Simulation summary

Crystal, Space group, Case, Functional, Remark, Result
Fe8Rh3Pt2Ni3, Amm2, -, SevenNet-0 (machine-learned potential), doubtful: it relaxed to a cell whose proportions differ from the given one's by over 8%, Voigt–Reuss–Hill shear modulus 34.88 GPa; modulus of elasticity (Hill average) 97.10 GPa; VRH Poisson's ratio 0.392; polycrystalline longitudinal sound velocity 4.293 km/s; transverse acoustic velocity vT in polycrystalline form 1.810 km/s; Debye temperature derived from elastic moduli 259.9 K
Zr8W, I4/mmm, -, r2SCAN, -, softest optical mode frequency at q = 0 (negative if unstable) -58.07 cm-1
Nb2NiBi, P2_1/m, -0.5% equibiaxial strain in (010), r2SCAN, -, length of lattice vector a 6.012 angstrom; unit-cell edge length b 3.721 angstrom; unit cell dimension c 6.805 angstrom; density 10.33 g/cm3; mean nearest-neighbour distance 2.601 angstrom; distance from nickel to the closest atom in its first coordination shell 2.567 angstrom
Cu2CdSnSTe3, Cm, -, MACE-MPA-0 (machine-learned potential), without LO-TO splitting, ω_max(Γ) 265 cm-1
InGaSSe, Pmn2_1, +2% equibiaxial strain in (001), GW (G₀W₀@PBEsol), -, theoretical direct band gap 2.195 eV
Ba2La2Cu2Se3S3, Pm, +4.5% equibiaxial strain in (001), PBEsol, -, "energy relative to the unstrained structure 31.36 meV/atom; average in-plane normal stress (+ tensile, − compressive) 3.798 GPa"
Sc2InGaO6, R3, under uniaxial strain of -0.75% in the [11-20] direction, r2SCAN, doubtful, hole effective mass (harmonic mean over directions) 1.996 mₑ
TaNbVN3, P3m1, +0.5% equibiaxial strain in (0001), PBEsol, -, "density of states within about 0.2 eV of the Fermi energy 0.135 states/eV per atom; energy relative to the unstrained structure 1.079 meV/atom; average in-plane normal stress (+ tensile, − compressive) 3.848 GPa"